DFT results

compound  theory  radiative electron capture coefficient [10⁻¹³ cm³/s]
As in GaN  HSE06 momentum matrix elements and transition energies  5.45